DFT results

| Formula | Space group | System | Functional | Work function [eV] |
|---|---|---|---|---|
| Ge1 Ir2 Mg2 | Immm | (101) slab, outermost layer a half layer of Ge, subsurface Mg | r2SCAN meta-GGA | 4.13 |
| Cu3 Si1 | I4/mmm | (101) slab, outermost layer Si, subsurface Cu and Cu | r2SCAN meta-GGA | 4.89 |
| C15 GdIr<sub>2</sub> | - | (100) slab, outermost layer Gd, subsurface 2 Ir | r2SCAN meta-GGA | 3.13 |
| Ir1 Mg1 Nd4 | F-43m | (100) slab, outermost layer a half layer of Mg, subsurface 2 Ir | r2SCAN meta-GGA | 3.34 |
| B4 Fe1 | Pnnm | (100) slab, outermost layer a half layer of B, subsurface B | r2SCAN meta-GGA | 4.89 |
| B18 Ba2 La1 | P4/mmm | (001) slab, outermost layer Ba, subsurface B, 4 B, B and Ba | r2SCAN meta-GGA | 1.82 |
| Bi1 Ti2 | I4/mmm | (001) slab, outermost layer Bi, subsurface Ti | r2SCAN meta-GGA | 3.67 |
| In2 N3 Ti5 | R-3m | (10-11) slab, outermost layer In, subsurface Ti, Ti, N, N and Ti | r2SCAN meta-GGA | 3.82 |
| Er5Au2Bi | I4/mcm | (101) surface, ending in Er over Er and Er | r2SCAN meta-GGA | 3.05 |
| Au1 Si1 Th1 | P-6m2 | (10-10) slab, outermost layer Au, subsurface Si | r2SCAN meta-GGA | 4.02 |
| C1 Mn2 Si2 Y2 | C2/m | (100) slab, outermost layer a half layer of Y, subsurface C | r2SCAN meta-GGA | 2.81 |
| Au1 In1 La1 | P-62m | (11-21) slab, outermost layer AuIn, subsurface La | r2SCAN meta-GGA | 3.79 |
| TiAl2 | I41/amd | (116) surface, ending in TiAl2 over TiAl2 | r2SCAN meta-GGA | 4.49 |
| SrBe13 | Fm-3c | (111) surface, ending in 3 Be over Be | r2SCAN meta-GGA | 4.63 |
| Ca1 O2 | C2/c | (110) slab, outermost layer CaO, subsurface 2 O | r2SCAN meta-GGA | 4.65 |
| vasilite (Pd<sub>16</sub>S<sub>7</sub>) | - | (111) slab, outermost layer S, subsurface 3 Pd | r2SCAN meta-GGA | 5.43 |